Simulation summary

- zero-bias junction of FE Hf0.5Zr0.5O2(001) (Pca2_1) with O-terminated IrO2(100) on both sides, 8 cation planes thick, ordered alloy, rutile IrO2 strained to fit the film, abrupt single-domain model, polarization counted from cubic fluorite, with 1 O removed for each outermost cation at its top interface, polarized toward the top interface, at the interface that the polarization points away from: r²SCAN+rVV10 (remark: not checked against measurements; some inner layers became tetragonal or distorted; an electrode reconstructed; the film reconstructed here) areal density of Hf(film)–O(electrode) contacts 6.3 per nm², min. contact length (film Hf to electrode O) 2.13 Å, mean interfacial bond length between film Hf and electrode O 2.36 Å, areal density of Zr(film)–Ir(electrode) contacts 7.6 per nm², min. contact length (film Zr to electrode Ir) 2.88 Å, mean interfacial bond length between film Zr and electrode Ir 3.37 Å